CrMnAc₂O₆ (space group Cmmm); r2SCAN+U; sizes of spin moments (with spin-orbit coupling, Mn): 3.28 μB; sizes of spin moments (with spin-orbit coupling, Cr): 2.41 μB